Simulation summary

rhombohedral RhPt₃Al₄ (R3), point defect Pd_Pt, site fraction 1/12 by HISS => density of states within about 0.4 eV of the Fermi level 0.347 states/eV per atom
trigonal Mg₆Ir₂Ag (P3̄m1) by DFT-HSE06 => computed band gap 0.00 eV